Simulation summary

When the removal of one surface atom as Ag(g) on initially unpassivated silver (111) surface with oxygen adsorbed to an areal density of 1.2 atoms/nm² (surface unit cell of 0.86 nm²) is calculated with r2SCAN+rVV10 (remark: not checked against measurements; an upper bound), the energy cost of removal at the easiest site found, with any ligands abstracted from the surface is 3.78 eV.